Calculated properties

We ran HSE06 on C on O's site next to interstitial H in bixbyite In2O3 (Ia-3) (in its lowest form at each charge) (remark: a charge isn't stable at this strain; not checked against measurements) and found that its charge transition level ε(+1/-1) relative to the VBM at +2% biaxial strain in the (001) plane, most favorable defect orientation is 2.521 eV.

When a pair made of a substitutional As impurity and a substitutional P impurity in α-germanium (most favourable atomic arrangement for each defect charge) is calculated with HSE06 (remark: the pair may not be bound; a charge isn't stable at this strain), the charge transition level ε(+2/+1) relative to the VBM at +2% biaxial strain in the (001) plane, most favorable defect orientation is -0.005 eV.